formula & space group & case & method & remark & γ$_{surf}$ [J/m2] \\
\hline
Mg2ZnN2 & C2/m & (100) surface, 13.9 Å film & BEEF-vdW & doubtful: it includes the strain energy of another functional's geometry & 1.1 \\